Computed values

With r²SCAN+rVV10, we obtain for SrCsP in P4/nmm a conduction-band effective mass of 0.52 m₀.
With r²SCAN+rVV10, we obtain for SnCaK2S4 in I-42m an average volume per atom of 26 Å^3/atom.
With r2SCAN meta-GGA, we obtain for Cu4Sr2Sb3As in P-4m2 a ħω_p of 4.38 eV, a Fermi velocity vF (rms) of 6.98 ×10⁵ m/s, a ρλ of 19.5 ×10⁻¹⁶ Ω m², an ωp,min of 2.24 eV, a largest principal value of ωp of 5.12 eV and a ρλ product along the best axis of 14.6 ×10⁻¹⁶ Ω m².
Calculations on GaAg5Cl8 in I-4 with r²SCAN+rVV10 yield a me* in the ab plane of 0.53 m₀ and an electron effective mass along the c axis of 0.44 m₀.
Calculations on C17H13NO3 in P-1 with r²SCAN+rVV10 yield an E_f of -0.1 eV per atom.
With r²SCAN+rVV10, we obtain for Ge3As2P in C2/m a shear modulus of 25.8 GPa, an elastic modulus of 61.9 GPa, a Poisson ratio (ν) of 0.20, a calculated density of 4.83 g cm⁻³, a K of 23.2 GPa and an A^U of 4.0.
With r2SCAN meta-GGA, we obtain for RuSrF6 in P-1 a single-crystal elastic constant C11 of 79.9 GPa, a single-crystal elastic constant C12 of 37.8 GPa, a single-crystal elastic constant C13 of 35.8 GPa, a single-crystal elastic constant C22 of 87.7 GPa, a single-crystal elastic constant C23 of 37.1 GPa and a single-crystal elastic constant C33 of 78.9 GPa.
With r2SCAN meta-GGA, we obtain for Ag2Mg3Sc4 in C2/m a net magnetization of 0.0 Bohr magnetons per atom.